First-principles data

Calculations on MgZr2Ti [P4/mmm] with N12-SX (remark: doubtful) yield a ⟨v_F⟩ of 3.314 10⁵ m/s.
With WC, we obtain for AuPd [I4_1/amd] (remark: doubtful) a ⟨v_F⟩ of 3.203 10⁵ m/s.
With r²SCAN, we obtain for LaSc2Zn [P4/mmm] (remark: doubtful) a ⟨v_F⟩ of 2.804 10⁵ m/s.
With rev-vdW-DF2, we obtain for Ti2MoNi [P4/mmm] (remark: doubtful) a ⟨v_F⟩ of 2.765 10⁵ m/s.
Calculations on L12 TiPd3 with r²SCAN yield a ⟨v_F⟩ of 2.264 10⁵ m/s.
Calculations on W2CuGa [Pmmm] with GGA-PBEsol (remark: doubtful) yield a ⟨v_F⟩ of 5.349 10⁵ m/s.
With DFT-LDA, we obtain for NiAs-type scandium monotelluride (+3% uniaxial strain along [11-20], other dimensions held) (remark: doubtful) a ⟨v_F⟩ of 3.008 10⁵ m/s.
Calculations on CoSe [P63/mmc] with optB88-vdW (remark: doubtful) yield a ⟨v_F⟩ of 3.227 10⁵ m/s.
With rev-vdW-DF2, we obtain for BaSrPdZn [R3m] (on the lattice of BaSrPdAl) (remark: doubtful) a ⟨v_F⟩ of 3.078 10⁵ m/s.
With MS-PBEl, we obtain for MoRu [Pmma] (on the lattice of MoPt) (remark: doubtful) a ⟨v_F⟩ of 3.517 10⁵ m/s.
Calculations on hcp aluminium [P6_3/mmc] (-1.6% uniaxial strain along [0001]) with HISS yield a ⟨v_F⟩ of 17.03 10⁵ m/s and a σ_uniaxial (tensile > 0) of -1.591 GPa.
With HSE, we obtain for NbAl [Fd-3m] (remark: doubtful) a ⟨v_F⟩ of 6.080 10⁵ m/s.
With GGA-PBEsol, we obtain for Ti2MoAu [Fm-3m] a ⟨v_F⟩ of 3.169 10⁵ m/s, a G_H of 64.57 GPa, a Young's modulus (Voigt–Reuss–Hill average) of 173.5 GPa, a single-crystal elastic constant C11 of 258.6 GPa, a single-crystal elastic constant C12 of 147.9 GPa and a single-crystal elastic constant C44 of 71.60 GPa.
Calculations on IrPt3 [P4/mmm] with r2SCAN+SOC (remark: doubtful) yield a ⟨v_F⟩ of 3.092 10⁵ m/s.
With HSE, we obtain for Pd2PtSn [P4/mmm] (-1.5% biaxial strain in the (001) plane) a ⟨v_F⟩ of 3.077 10⁵ m/s, an E_strain of 6.265 meV per atom and a mean in-plane normal stress in the tension-positive convention of -4.340 GPa.
Calculations on Al2Y [I4/mmm] with DFT-LDA (remark: doubtful) yield a ⟨v_F⟩ of 5.012 10⁵ m/s.
Calculations on Au3Li [P4/mmm] with r²SCAN (remark: doubtful) yield a ⟨v_F⟩ of 10.59 10⁵ m/s.
With AM05, we obtain for tin ditelluride (SnTe2) [P-3m1] (remark: doubtful) a ⟨v_F⟩ of 7.129 10⁵ m/s.
Calculations on Sr2AgMg [P4/mmm] with GGA-PBEsol (remark: doubtful) yield a ⟨v_F⟩ of 3.985 10⁵ m/s and a Drude plasma energy ħω_p along the c axis of 4.169 eV.
With GGA-PBEsol, we obtain for TaPd [P4/nmm] (-1.5% biaxial strain in the (001) plane) (remark: doubtful) a ⟨v_F⟩ of 4.540 10⁵ m/s.
Calculations on Ir2InSn [P4/mmm] with LAK (remark: doubtful) yield a ⟨v_F⟩ of 9.705 10⁵ m/s.
With WC, we obtain for Zn2SbTe [P-6m2] (remark: doubtful) a ⟨v_F⟩ of 8.921 10⁵ m/s.
With HISS, we obtain for Sr2Sc [I4/mmm] a ⟨v_F⟩ of 2.047 10⁵ m/s.
With PBEsol+SOC, we obtain for MgScZr [P3m1] (remark: doubtful) a ⟨v_F⟩ of 2.119 10⁵ m/s.
With WC, we obtain for MgYPdRh [F-43m] a ⟨v_F⟩ of 4.619 10⁵ m/s.
With GGA-PBEsol, we obtain for BaSrAu2 [P4/mmm] (remark: doubtful) a ⟨v_F⟩ of 4.657 10⁵ m/s.
Calculations on In2PtAg [P4/mmm] with GGA-PBEsol (remark: doubtful) yield a ⟨v_F⟩ of 8.498 10⁵ m/s.
With AM05, we obtain for PdNiAuIn [Pmmm] (remark: doubtful) a ⟨v_F⟩ of 4.030 10⁵ m/s.
With r²SCAN, we obtain for Ti [P6/mmm] (+1.2% uniaxial strain along [1-100]) a ⟨v_F⟩ of 2.161 10⁵ m/s, an E_strain of 1.331 meV per atom and a σ_uniaxial (tensile > 0) of 2.124 GPa.
Calculations on Ba2SrCa [Cmmm] with OFR2 (remark: doubtful) yield a ⟨v_F⟩ of 2.222 10⁵ m/s.
With HSE, we obtain for LiAgCu [Imm2] (remark: doubtful) a ⟨v_F⟩ of 10.82 10⁵ m/s.
Calculations on Ru2RhCo [P2/m] with optB86b-vdW yield a ⟨v_F⟩ of 4.343 10⁵ m/s.